First-principles data

With a search for hops corrected in HSE06 (with a learned potential, which alone relaxed some or all structures), we obtain for Ba2 In1 Nb1 O6 [Fm-3m] (ion: H, by: interstitial, directions: 3) a migration barrier for interstitial H in all three directions, by HSE06 of 0.42 eV.

Calculations on N4 Na6 W1 [P4<sub>2</sub>/nmc] with DFT-r2SCAN yield a density of 3.95 g/cm³, an energy above competing phases of 19 meV/atom and a cohesive energy of 3.48 eV/atom.

With DFT-r2SCAN, we obtain for a (101)-oriented Hf1 Mo1 Si1 surface [Pnma] a work function of 3.85 eV.

With DFT-r2SCAN, we obtain for H1 Li4 N1 [I4<sub>1</sub>/a] a net moment of 0.00 μB/atom.

Calculations on Cu2 Se4 Si1 Zn1 [Pc] with DFT-r2SCAN yield a calculated least direct gap of 1.22 eV. Measurements on it find a band gap of 2.22 eV (wurtz-kesterite, direct).

With r2SCAN, under hydrostatic pressure, we obtain for Al2 Hg1 O6 Si1 [C2] a bulk modulus under hydrostatic pressure of 135 GPa.

Calculations on La1 Pt1 [Pm-3m] with a learned potential, on a structure that the potential relaxed and DFT didn't yield a volume by a learned potential, on a structure that it relaxed and DFT didn't of 23.84 Å³ per atom, a formation energy by a learned potential, on a structure that it relaxed and DFT didn't of -1.011 eV per atom and an energy above rivals by a learned potential, on a structure that it relaxed and DFT didn't of 112 meV per atom. Measurements on La1 Pt1 (Cmcm) find a formation enthalpy of -199 kJ/mol, or -1.03 eV/atom (298 K, high temperature calorimetry).

Calculations on Al3 Fe1 Mn3 Zn1 [P4mm] with DFT-r2SCAN yield a bulk modulus of 107 GPa.

With DFT-r2SCAN, we obtain for a (100)-oriented Sn1 Sr1 Te2 surface [Fd-3m] a surface energy of 0.24 J/m2.

Calculations on Na2PtCuAl4Ge2 [P4mm] with DFT-r2SCAN yield a density of 5.07 g/cm³, an energy above competing phases of 108 meV/atom, a cohesive energy of 3.74 eV/atom and a states at Fermi level of 0.33 per eV per atom.

With DFT-r2SCAN, we obtain for Ti6MnCu4Cd2 [I4/mmm] a bulk modulus of 129 GPa.

With DFT-r2SCAN, we obtain for FeAu [P4/nmm] a density of 14.07 g/cm³, a cohesive energy of 4.00 eV/atom and a states at Fermi level of 0.698 per eV per atom.